{"formula": "ferroelectric o-phase (Pca21) Hf0.5Zr0.5O2 (001) layer between two grounded W (110) contacts", "case": "8 cation planes thick, ordered alloy, bcc W strained to fit the film, abrupt single-domain model, polarization counted from cubic fluorite, with 1/2 O removed for each outermost cation at its top interface, polarized away from the top interface, planes counted from the interface that the polarization points away from", "xc": "r²SCAN+rVV10", "remark": "not checked against measurements", "DOS at the Fermi level in cation layer 1 [per eV per cation]": 0.22, "DOS at the Fermi level in cation layer 2 [per eV per cation]": 0.0089, "DOS at the Fermi level in cation layer 3 [per eV per cation]": 0.00054, "DOS at the Fermi level in cation layer 4 [per eV per cation]": 5.4e-05, "DOS at the Fermi level in cation layer 5 [per eV per cation]": 5e-05, "DOS at the Fermi level in cation layer 6 [per eV per cation]": 0.00056}
{"formula": "t-phase (P42/nmc) Hf0.5Zr0.5O2(100) capacitor with shorted top and bottom Mo(110) electrodes", "case": "8 cation planes thick, ordered alloy, clamped to the polar phase's lattice, pseudocubic indices, fourfold axis in the plane along the polar phase's long axis, bcc Mo strained to fit the film, abrupt single-domain model, planes counted from an interface, mean of both sides", "xc": "r²SCAN+rVV10", "remark": "not checked against measurements", "DOS at the Fermi level in cation layer 1 [per eV per cation]": 0.15, "DOS at the Fermi level in cation layer 2 [per eV per cation]": 0.011, "DOS at the Fermi level in cation layer 3 [per eV per cation]": 0.00077, "DOS at the Fermi level in cation layer 4 [per eV per cation]": 7.3e-05}